Simulation summary

* SrCa2SnS4 (P2/m): r2SCAN+rVV10 net magnetic moment μ 0.00 μ_B/atom
* GaBeCuSe$_3$ (Cm): HSE06 hybrid DFT net magnetic moment μ 0.00 μ_B/atom
* AlSrSiH (P3m1): HSE06 hybrid DFT net magnetic moment μ 0.00 μ_B/atom
* Mn$_2$O$_5$S (C2/m): r2SCAN+U net magnetic moment μ 0.00 μ_B/atom
* BiAlB$_2$O$_6$ (C2): HSE06 hybrid DFT net magnetic moment μ 0.00 μ_B/atom
* H4P3O2Cl7 (P1): r2SCAN+D4 net magnetic moment μ 0.00 μ_B/atom
* GaMgEu (Pnma): DFT (PBE) net magnetic moment μ 0.00 μ_B/atom
* Ag2O (P3121): DFT (PBE) net magnetic moment μ 0.00 μ_B/atom
* CdAu$_6$Y (P4/mmm): DFT (PBE) net magnetic moment μ 0.00 μ_B/atom
* RbScHf2O6 (P3m1): r2SCAN+rVV10 net magnetic moment μ 0.00 μ_B/atom
* CoVZr (Pnma): DFT (PBEsol) net magnetic moment μ 0.00 μ_B/atom
* SrMnCl5 (Pmmm): r2SCAN+U net magnetic moment μ 0.00 μ_B/atom